DFT results

MgO (Fm-3m), Na<sub>i</sub> defect; r2SCAN; QTAIM charge of the Na atom with the defect in the +1 charge state 0.76 e
Dy2O3 (Ia-3), interstitial Na; r2SCAN (remark: this charge state isn't settled); QTAIM charge of the Na atom with the defect in the +1 charge state 0.82 e; QTAIM charge of the Na atom with the defect in the -1 charge state 0.83 e
ZrO2 (Pca21), Na on Zr's site; r2SCAN (remark: this charge state isn't settled); QTAIM charge of the Na atom with the defect in the +1 charge state 0.87 e
zinc-blende ZnSe, Na<sub>Zn</sub> defect; r2SCAN; QTAIM charge of the Na atom with the defect in the -1 charge state 0.81 e
zinc-blende ZnTe, Na<sub>Zn</sub> defect; r2SCAN+rVV10; QTAIM charge of the Na atom with the defect in the -1 charge state 0.79 e